Simulation summary

Within PBEsol on HSE06 geometries, the H interstitial paired with a N substitutional on P in ZB InP (charge 0, spin 1/2, about C3v symmetry, nucleus: P with 4 In at 2.56 to 2.57 Å, 8.77 Å from the atom with the most spin, mean of 6 alike) (remark: the isotropic part lacks core polarization; in a test radical the isotropic part was over 25% off the all-electron value) is found to have an A_iso(³¹P) of 10.7 MHz and a dipolar ³¹P hyperfine coupling T (A∥ = A_iso + 2T) of 0.78 MHz.
Within r2SCAN ΔSCF on r2SCAN+rVV10 geometries, a Cl atom (bonded to W) of intact adsorbed WCl5 on bare (111)-oriented copper surface (1.14 nm⁻² coverage) (remark: not checked against measurements; may be in another magnetic state; a charge-transfer final state, so the main line may lie higher) is found to have a Cl 2p3/2 binding energy shift relative to Cl bonded to H in gas-phase HCl (work function of the adsorbate-free surface added) of -5.68 eV and a Cl 2p3/2 BE shift due to final-state effects, referenced to Cl bound to H in HCl vapor (WF of the adsorbate-free surface added to the BE) of -5.13 eV.
Mg+Mo co-substituted GaN in the zinc blende structure (cation site fractions: Mg 25%, Mo 8.33%) (stress-free, Ga₃₂Mg₁₂Mo₄N₄₈ SQS supercell, one configuration) was studied in LDA (remark: the same calculation in HSE06 missed its lab check), where its theoretical band-gap energy (counting any defect levels) equals 0.64 eV.
Within r2SCAN+rVV10, the reaction SiCl3* → SiCl2* + Cl* (further dissociation; following Si2Cl6 → SiCl3* + SiCl3*; the grafted Si is bonded to one Si of the surface; SiCl3 = trichlorosilyl) on bare Si(100), with buckled dimers (p(2×2)) (1.18 nm² cell) (remark: not checked against measurements) is found to have an E_rxn of -0.47 eV and a reaction energy to the product, at the best site found of -0.89 eV.
The etch step (*Ge)2(*GeH)GeH + HF(g) → (*Ge)2GeHF + *GeH2 (HF breaking the Ge-Ge dimer bond) on H/Ge(100)-(2×1) with H-Ge-Ge-H dimers (supercell cross-section 1.28 nm²) was studied in HSE06-D3(BJ)//r2SCAN+rVV10 (remark: r2SCAN+rVV10 missed its lab check on barriers), where its activation barrier relative to the adsorbed reactants equals 1.50 eV.
Within binary-encounter-Bethe (BEB) theory on G0W0 levels//ωB97X-D3(BJ), gaseous Hf(OEt) (name: ethoxohafnium) (remark: not checked against measurements) is found to have an electron-impact ionization rate constant (Maxwellian EEDF, Te = 2 eV) of 3e-15 m³/s, an electron-impact ionization rate constant (Maxwellian EEDF, Te = 3 eV) of 1.2e-14 m³/s, an electron-impact ionization rate constant (Maxwellian EEDF, Te = 5 eV) of 4.4e-14 m³/s and an electron-impact ionization rate constant (Maxwellian EEDF, Te = 10 eV) of 1.5e-13 m³/s.
Within r2SCAN+rVV10 with HSE06 band edges, a Pd substitutional on Cd in zincblende CdTe (remark: a charge may not be stable) is found to have a q_min (lowest stable charge state) of -2 e.
An In substitutional on Sn paired with an In substitutional on Sn in rutile SnO₂ (ground-state configuration in each charge state) was studied in HSE06 (remark: not checked against measurements), where its relaxation volume ΔV_rel of the -1 charge state, Fermi energy at the valence band edge equals 10.0 Å³ and its relaxation volume at charge -1, Fermi level at the bottom of the conduction band equals 1.2 Å³.
Within HSE06, a Zr substitutional on Hf paired with a Si substitutional on Hf in o-HfO₂ (#29) (charge -1, spin 1/2, about C1 symmetry, nucleus: O with 1 Si at 1.69 Å, 1 Hf at 2.08 Å and 1 Zr at 2.26 Å, 1.69 Å from the atom with the most spin) (remark: the electron may be partly the host's own) is found to have a PAW-sphere p spin population of the atom of 0.026 electrons.
an O dangling bond (backed by one Si) with added H near the interface of amorphous SiO2 on monolayer MoS2 (1.5 Å from interface 1 on the amorphous SiO₂ side) was studied in r2SCAN+rVV10 (remark: one site in one model; this method missed its lab check), where its relaxed O-H bond length, charge 0 equals 0.963 Å, its harmonic-approximation O-H stretch wavenumber ν̃ at q = 0 equals 3797 cm-1, its anharmonic oxygen-hydrogen stretching wavenumber, charge 0 equals 3627 cm-1, its O-D stretch frequency in the harmonic approximation, charge state 0 equals 2764 cm-1 and its anharmonic O-D LVM wavenumber, q = 0 equals 2673 cm-1.
A N substitutional on O paired with a F substitutional on O in ordered Hf₀.₅Zr₀.₅O₂ (#7) (polar orthorhombic phase, Hf and Zr in alternate (001) planes, charge +1, spin 1/2, on the O site with 1 Hf and 2 Zr at a mean 2.11 Å and the O site with 2 Hf and 1 Zr at a mean 2.11 Å, about C1 symmetry, nucleus: N with 2 Hf at 2.11 to 2.17 Å and 1 Zr at 2.22 Å, part of the defect and with the most spin) was studied in HSE06 (remark: this charge is never the stable one), where its nitrogen-14 hyperfine interaction tensor eigenvalue closest to zero equals -17.3 MHz, its ¹⁴N A-tensor eigenvalue of intermediate magnitude equals -18.2 MHz, its principal ¹⁴N hyperfine coupling constant of largest magnitude equals 93.7 MHz and its core-polarization correction to the ¹⁴N Fermi-contact hyperfine coupling equals -37.8 MHz.
A Zn atom (bonded to 4 O; 3.90 Å from the defect) at an O vacancy holding one H (charge +1; as H on metal; the missing O was bonded to 1 In and 3 Zn; nearest metals Zn at 1.9 Å, Zn at 2.3 Å, Zn at 2.5 Å, In at 2.8 Å and Zn at 3.8 Å) in amorphous InGaZnO_x (In/Ga/Zn molar ratio 2/1/2) was studied in r2SCAN (remark: not checked against measurements; a learned potential made the glass; without the cell's charged background, about 0.2 eV higher per unit of positive charge; with the core hole its sign may differ), where its initial-state Zn 1s core-level shift (CLS) from the mean Zn binding energy in the defect-free film equals 0.20 eV and its Zn 1s binding energy shift without final-state effects, relative to the same atom in the absence of the defect equals -0.04 eV.
Within r2SCAN+rVV10, the band of the umbrella of CH3 bonded to C (one mode per cell) at the reacting site after the step O-MoCl4* + BEt3 → O-MoEtCl3* + BEt2Cl (earlier: MoCl5 binds at O-H and loses Cl as HCl) on OH-terminated α-cristobalite SiO₂(101) with 4.9 single Si-OH groups per nm² (supercell cross-section 1.6 nm²) (remark: not checked against measurements; the product may have lower forms) is found to have an IR intensity per cell with the field normal to the surface of 9.0 km/mol.
the gas-phase proton-transfer reaction Ti(CH₃O)Cl₃ + CH₃OH → Ti(CH₃O)₂Cl₂ + HCl was studied in transition-state theory with Eckart tunneling on CCSD(T)//ωB97X-D3(BJ) (remark: the same calculation in ωB97M-V missed its lab check on rates; its basis overbinds saddles with such heavy atoms, so the barrier is probably too low), where its log10(k∞/cm³ molecule⁻¹ s⁻¹) at 100 °C equals -17.0, its log10(k∞/cm³ molecule⁻¹ s⁻¹) at 200 °C equals -16.4, its log10(k∞/cm³ molecule⁻¹ s⁻¹) at 300 °C equals -16.0 and its log10(k∞/cm³ molecule⁻¹ s⁻¹) at 400 °C equals -15.7.
Within LAK on r2SCAN geometries, an O atom (bonded to 3 In and 1 Ga; 3.07 Å from the defect) at interstitial H (charge -1; as H on metal; nearest metals In at 1.8 Å, Zn at 2.7 Å, In at 2.9 Å, In at 3.3 Å and Ga at 3.3 Å) in amorphous InGaZnO_x (In/Ga/Zn molar ratio 10/1/1) (remark: such values missed their lab check; a learned potential made the glass; the structure isn't a minimum in HSE06; usually not the lowest form at this charge) is found to have a ¹⁷O quadrupole coupling constant (C_Q) of -2.48 MHz.
AlAs (F-43m) with O replacing 3.12% of the As atoms (6.8×10²⁰ cm⁻³) (periodic doping, neutral charge state, lattice vectors held at pristine r2SCAN values, 3m symmetry at the dopant, SOC off) was studied in LAK on r2SCAN geometries (remark: not checked against measurements), where its O character at the bottom of the conduction band equals 0.4 % and its CBM exchange splitting ΔEex (minority − majority) equals 0.040 eV.
an O vacancy with added S near the interface of nitrided SiO2 on the polar faces of 4H-SiC (0.9 Å into the amorphous SiO2 from interface 1, the Si face, (0001), of 4H-SiC against nitrided SiO2) was studied in HISS (remark: one site in one model; shallow levels aren't counted), where its energetically favored charge state across the whole 4H-SiC bandgap equals 0.00 e.
Within r2SCAN+rVV10, a neutral Sb atom on Si's site in clean P/Si(001)-2×1 (slab area 2.36 nm² per cell) (remark: a carrier lies partly on the slab's underside; includes a rearrangement of the surface; its k-points omit Γ, so the gap may be too wide) is found to have a theoretical gap of the thin slab with its surface states (with Sb in the third atomic layer (under a dimer row)) of 0.08 eV.
Within PBE0-D3(BJ)/SMD//B3LYP-D4 with no outer waters, the aqueous conversion of [Te(HO2)(OH)3] (seesaw, singlet, ligand bound by 1 O, protonated at O) to [Te(HO2)(OH)3(H2O)] (square pyramidal, singlet, ligand bound by 1 O, protonated at O) (balanced by liquid water; ligand, in any protonation state: peroxide) (remark: not checked against measurements) is found to have a standard Gibbs energy change (ΔG°, 25 °C) of 8.4 kJ mol⁻¹.
Within r2SCAN + Kubo-Greenwood on PBEsol geometries, argon atoms randomly occupying aluminum lattice sites in NiAl (#221) (12% of Al sites, equivalent to 6.1 per 100 total lattice sites, no thermal vibrations, isotropic average) (remark: the lattice partly rebuilt itself on relaxing; a cell changed shape, which a film might not allow) is found to have a ρ_res of 75.7 micro-ohm cm and a ratio of residual resistivity ρ0 to defect content of 12 μΩ cm per % of sites.
N on O's site next to Sc on Zr's site in monoclinic ZrO2 (P21/c) (charge +1, spin 1/2, on the O site with 3 Zr at a mean 2.09 Å, about C1 symmetry, nucleus: Zr with 6 O at 2.06 to 2.27 Å and 1 N at 2.25 Å, 2.25 Å from the atom with the most spin) was studied in PBEsol on HSE06 geometries, where its ⁹¹Zr quadrupole coupling constant CQ equals 20.1 MHz and its net unpaired spin inside the atomic Voronoi polyhedron equals -0.001 electrons.
Within ωB97M-V/SMD//B3LYP-D4, the aqueous oxidation of the Si-Si bond of SiF3-Si(SiH3)2GeH3 (a cluster model of SiGe) by peracetic acid (3 further explicit waters, etchant at 1 mol/L, multistep oxidation) (remark: this method missed its lab check) is found to have a ΔG‡(25 °C, largest rise from reactants or any earlier minimum) of 42.8 kJ mol⁻¹, a log₁₀(k_TST/s⁻¹) per bond (25 °C, [etchant] = 1 M) of 5.3 and a decimal logarithm of the second-order Eyring rate coefficient per bond in dm³ mol⁻¹ s⁻¹ at 25 °C and infinite dilution of 5.3.
An ordered monolayer of the phosphonic acid C7H9O3P (R-PO(OH)2 → RPO3H* + ½ H2, R = benzyl) on bare Ir(111) (3.93 molecules per nm², 2 per cell) was studied in rev-vdW-DF2 (remark: not checked against measurements; a thicker slab probably binds a little more strongly), where its monolayer formation energy per molecule from the uncoated substrate and the vapor (negative values favorable) equals -1.66 eV and its areal reaction energy ΔE/A (uncoated surface and gas as reference, ΔE < 0 favorable) equals -6.5 eV/nm².
Within LAK on r2SCAN geometries, an In atom (bonded to 5 O and 1 H; to 6 O without the defect; 1.99 Å from the defect) at an O vacancy holding two H (charge +2; as one H on metal and a hydroxyl; the missing O was bonded to 2 In and 2 Zn; nearest metals In at 2.1 Å, In at 2.2 Å, Zn at 2.6 Å, Zn at 3.1 Å and Zn at 3.2 Å) in amorphous In-Ga-Zn oxide (In:Ga:Zn = 2:1:3) (remark: such values missed their lab check, which had only other elements; a learned potential made the glass) is found to have a nuclear quadrupole interaction constant C_Q(¹¹⁵In) of -163 MHz.